Calculated properties

Formula	Case	Theory	Remark	Result
clean AlN(000-1)-2×2 with Al adatoms	neutral Ga atom on Al's site, 1.00 nm² cell	rev-vdW-DF2//r²SCAN+rVV10	r2SCAN+rVV10 missed its lab check	segregation energy from the sixth atomic layer to an adatom's place (negative if favourable) -0.50 eV; segregation energy from the sixth atomic layer to the second atomic layer (negative if favourable) -0.12 eV; segregation energy from the sixth atomic layer to the fourth atomic layer (negative if favourable) 0.00 eV
Hf0.5Zr0.5O2 (Pca2₁) doped with Ge at 6.25% of the cation sublattice	(111)-oriented film, ε = -1% (biaxial), one Hf15Zr15Ge2O64 special quasirandom structure, monodomain, x1 along the long cell axis, x3 along P referenced to fluorite	r2SCAN	not checked against measurements	piezoelectric constant d33,f of a clamped film (along its normal) -7.14 pm/V
Mo(110) (clean surface)	reaction Ru(tmm)(CO)3 → Ru(tmm)(CO)2* + CO* (Ru(tmm)(CO)3 = tricarbonyl(trimethylenemethane)ruthenium) at a full inhibitor layer of acetic acid (bound by AcOH → C2H3O* + O* + ½ H2; 3.9 per nm²), supercell area 1.54 nm², p_gas = 10 Pa	transition-state theory on rev-vdW-DF2//r²SCAN+rVV10	not checked against measurements; from a constrained structure, not a true saddle; the product can fall back, so it assumes a further step that takes 1 s; with estimated vibrations	log10 of the net rate per site in s⁻¹, ignoring competing reactions (150 °C) -10.5; log10 of the net rate per site in s⁻¹, ignoring competing reactions (250 °C) -10.4; log10 of the net rate per site in s⁻¹, ignoring competing reactions (350 °C) -11.2
bare TiN(100)	reaction [CH3O]* + Ru(PhEt)(Et-chd) → [CH3O]Ru(PhEt)* + Et-chd (Ru(PhEt)(Et-chd) = (1-ethyl-1,4-cyclohexadiene)(ethylbenzene)ruthenium) at a full inhibitor layer of trimethoxy(propyl)silane (bound by Si(nPr)(OMe)3 → SiC5H13O2* + CH3O*; 1.7 per nm²), 1.78 nm² cell, gas at 10 Pa	transition-state theory on r²SCAN+rVV10	not checked against measurements; a spectator ligand has slipped on or left its metal; the separated products may be too high; with estimated vibrations	Arrhenius activation energy of desorption of the gaseous product (250 °C) 0.65 eV; log10 of the prefactor of desorption of the gaseous product in s⁻¹ (250 °C) 14.5; log10 of the rate constant of desorption of the gaseous product in s⁻¹ (250 °C) 8.2